First-principles data

We ran r²SCAN on sulfur at the Σ19 (116)[1-10] symmetric tilt boundary of body-centered cubic Mo (one solute atom per 0.61 nm²) (remark: only its sign was checked against measurements) and found that its Rice-Wang embrittlement energy per solute atom, signed negative for embrittlers and positive for cohesion enhancers, solute at its lowest-energy site on either fracture surface is -1.76 eV and its segregation-induced change in ideal work of fracture per unit area, solute at its most stable site on either fracture surface is -0.46 J/m2.